Calculated properties

We ran r2SCAN on FrCmO2 (P63/mmc) and found that its net magnetisation is 0.00 μB per formula unit.

We ran r2SCAN+rVV10 on Tl3CmBr6 (P2_1/c) and found that its net magnetisation is 7 μB per formula unit and its spontaneous magnetization is 0.23 T.

When Cu2CmO4 (I4_1/a) is calculated with r2SCAN+U, the net magnetisation is 0.00 μB per formula unit.

We ran r2SCAN+U on RaCuCmO2(BO3) (P4bm) and found that its net magnetisation is 0.00 μB per formula unit.

When FrLiCm2O4 (Cmcm) is calculated with r2SCAN, the net magnetisation is 0.00 μB per formula unit.

We ran r2SCAN+rVV10 on InCmSe2 (R-3m) and found that its net magnetisation is 0.00 μB per formula unit.

When ScCm(BO3)2 (R-3) is calculated with r2SCAN, the net magnetisation is 7 μB per formula unit and the spontaneous magnetization is 0.71 T.

We ran r2SCAN on MnCm6Si2S14 (P3) and found that its net magnetisation is 0.00 μB per formula unit.

We ran r2SCAN on BaZnCm2O5 (I4/mcm) and found that its net magnetisation is 0.00 μB per formula unit.

We ran r2SCAN on Cm(HF)(BF4)2F (P21/m) and found that its net magnetisation is 0.00 μB per formula unit.

We ran r2SCAN on Ba2Cm(BO3)2Cl (P21/m) and found that its net magnetisation is 0.00 μB per formula unit.

When LuCmV2O8 (I-4m2) is calculated with r2SCAN, the net magnetisation is 7 μB per formula unit and the spontaneous magnetization is 0.50 T.

We ran r2SCAN+U on SrFe4Cm3O12 (Pm) and found that its net magnetisation is 6.97 μB per formula unit, its spontaneous magnetization is 0.34 T and its spin polarization at the Fermi level is 2 %.

We ran r2SCAN on LaCmZr2O7 (Imma) and found that its net magnetisation is 0.00 μB per formula unit.

When RaSrBiCmO6 (P-1) is calculated with r2SCAN, the net magnetisation is 0.00 μB per formula unit.

When InCmS3 (Pmc2_1) is calculated with r2SCAN, the net magnetisation is 0.00 μB per formula unit.

When RaZnCm2S5 (I4/mcm) is calculated with r2SCAN, the net magnetisation is 0.00 μB per formula unit.

We ran r2SCAN on Cm2Ti2O5S2 (I4/mmm) and found that its net magnetisation is 0.00 μB per formula unit.

When CmPN3 (P2_1) is calculated with r2SCAN, the net magnetisation is 6 μB per formula unit, the spontaneous magnetization is 1.06 T and the spin polarization at the Fermi level is 100 %.

When Rb2Cu4Cm4S9 (C2/m) is calculated with r2SCAN, the net magnetisation is 0.00 μB per formula unit.

When Eu4CmO(BO3)3 (Cm) is calculated with r2SCAN, the net magnetisation is 21 μB per formula unit and the spontaneous magnetization is 0.96 T.

When InCm2SbO7 (Imma) is calculated with r2SCAN, the net magnetisation is 0.00 μB per formula unit.